First-principles data

With PBEsol on HSE06 geometries, we obtain for Sn on Ga's site next to a vacancy of Ga in wurtzite GaN [P63mc] (charge 0, spin 1, about Cs symmetry, nucleus: Ga with 4 N at 1.92 to 1.95 Å, 1.93 Å from the atom with the most spin, mean of 2 alike) (remark: the isotropic part lacks core polarization) an isotropic hyperfine parameter a(⁶⁹Ga) of -41.3 MHz and a Ga-69 dipolar hyperfine constant A$_{dip}$ (A∥ = A$_{iso}$ + 2A_dip) of 1.59 MHz.